Simulation summary

TlRhNbLi in F-43m by BLYP -> CBM effective mass 0.31 m₀
TiBaO3 in I4/m by DFT (r2SCAN) -> CBM effective mass 3.78 m₀; vs lab value: TiBaO3 (P4mm): electron mass = 6.5 m_e
Cd6S5Te in R3 by DFT-PBEsol -> CBM effective mass 0.10 m₀
zircon VLuO4, under biaxial strain of +3% in the (001) plane, other dimensions fixed by DFT (r2SCAN) -> CBM effective mass 1.24 m₀
SnGeSc4S8 in R3m, lattice parameters set to SnGeSc4Se8 values by DFT (LDA) (remark: doubtful) -> CBM effective mass 1.14 m₀
Cu2SO3 in P2_1/c by DFT-PBEsol -> CBM effective mass 1.70 m₀
NbLu2LiO6 in P2_1/c, biaxially strained by -1.6% in the (010) plane by r2SCAN+SOC -> CBM effective mass 1.25 m₀
21R-SiC in R3m, +4.5% shear strain between [1-100] and [0001] by GFN1-xTB (tight binding) (remark: doubtful) -> CBM effective mass 0.62 m₀; vs lab value: unstrained SiC (phase not stated): electron mass = 0.6 m_e
C4H20Cl6Ir2O6 in P-1 by rVV10 (remark: doubtful) -> CBM effective mass 3.51 m₀
C2Cl6Se in P2_1/m, external pressure of 3 GPa by r2SCAN+D3(BJ) (remark: doubtful) -> CBM effective mass 1.43 m₀
Sc2H2IBr3 in P3m1 by DFT (LDA) -> CBM effective mass 1.46 m₀
Rb2Se5 in C2/m, lattice parameters set to K2Se5 values by MGGAC -> CBM effective mass 0.68 m₀
Ti4MgCaO10 in Amm2 by hybrid DFT (HSE06) (remark: doubtful) -> CBM effective mass 1.26 m₀
C18H8B2N4O4 in P-1, external pressure of 1 GPa by r2SCAN+D3(BJ) (remark: doubtful: two programs disagree under rVV10) -> CBM effective mass 2.25 m₀
Cd2Zn3Se3Te2 in Cm by DFT (r2SCAN) -> CBM effective mass 0.10 m₀
Li5BiO5 in C2/m by DFT (r2SCAN) -> CBM effective mass 0.58 m₀
AlScYLaO6 in R3, -1% strain applied along the [11-20] axis by r2SCAN+rVV10 (remark: doubtful) -> CBM effective mass 1.34 m₀
PbTl2HgBr4 in C2/m by rev-vdW-DF2 -> CBM effective mass 0.33 m₀
C4H4Br2 in P-1 by HSE06+D3 -> CBM effective mass 1.40 m₀
MgSr4Se5 in I4/mmm by OFR2 -> CBM effective mass 0.43 m₀
CuRb2Cs3SbP in R3m by DFT-PBEsol -> CBM effective mass 0.21 m₀
Mg5SSeTe3 in R3m, +2.4% strain applied along the [1-100] axis by DFT (r2SCAN) -> CBM effective mass 0.24 m₀
C4H11NO2 in P2_1/c by HSE06+D3(BJ) -> CBM effective mass 1.15 m₀
C4H4As8 in P2_1/c by rVV10 -> CBM effective mass 0.78 m₀